Calculated properties

crystal  symmetry  case  theory  electrons' deformation potential [eV]
orthorhombic ordered Cd0.5Zn0.5AsP  C222_1, orthorhombic  temperature: 600, bands: hse06, carriers: electrons, doping: 19  strained cells' levels (r²SCAN, without spin-orbit coupling)  4.1
HgAs2  Pna21  temperature: 600, bands: hse06, carriers: electrons, doping: 19  strained cells' levels (r²SCAN, without spin-orbit coupling)  4.0
rhombohedral Sn2SbTe2  R3m, rhombohedral  temperature: 300, bands: hse06, carriers: electrons, doping: 19  strained cells' levels (r²SCAN, without spin-orbit coupling)  2.7
ZnSb2  P21/c  temperature: 900, bands: hse06, carriers: electrons, doping: 19  strained cells' levels (r²SCAN, without spin-orbit coupling)  2.4
monoclinic Ag2ZnGeTe4  Pc, monoclinic  -  strained cells' levels (r²SCAN, without spin-orbit coupling)  5.2
Y4C3  I-43d  -  strained cells' levels (r²SCAN, without spin-orbit coupling)  3.8
monoclinic ordered CdSb0.75As0.25  P2_1, monoclinic  temperature: 600, bands: hse06, carriers: electrons, doping: 19  strained cells' levels (r²SCAN, without spin-orbit coupling)  2.5
orthorhombic CdP  Pbca, orthorhombic  temperature: 900, bands: hse06, carriers: electrons, doping: 19  strained cells' levels (r²SCAN, without spin-orbit coupling)  2.7